Calculated properties

Q: What does vdW-DF2 give for adsorbed SiCl4 on clean IrO2(110) (coverage 0.83 per nm², intact) (remark: the thin slab distorts; at best metastable, as a reacted form is lower in r2SCAN+rVV10)?
A: The shortest Cl-Ir bond length between adsorbate and surface is 2.63 angstrom.

Q: What does rev-vdW-DF2 give for HCl adsorbed on Ir(111) already carrying 5.8 O adatoms per square nanometre (1.03 nm² cell) (remark: an adsorbed state may be short-lived)?
A: The minimum adsorbate–surface Cl–Ir distance is 2.59 angstrom and the d(Cl–H) in the adsorbate is 1.31 angstrom.